DFT results

- TiMo2TaSi4 (space group Pmm2, No. 25), +2.4% biaxial strain in the (100) plane: r2SCAN cell volume per atom 15.2 Å^3/atom
- tetragonal CHN, at 2 GPa: vdW-DF-cx cell volume per atom 10.7 Å^3/atom
- ZrVCu2Ga4 (space group P4mm, No. 99): PET-OMat-S (machine-learned potential) stiffness matrix element C44 64.25 GPa, Poisson's ratio from the Hill-averaged bulk and shear moduli 0.272, isotropic aggregate V_P 4.806 km/s, polycrystalline transverse sound velocity 2.690 km/s, elastic Debye temperature θ_D 356.7 K
- WNi2Si3 (space group Pmc2_1, No. 26), +0.75% biaxial strain in the (100) plane: PBEsol cell volume per atom 12.8 Å^3/atom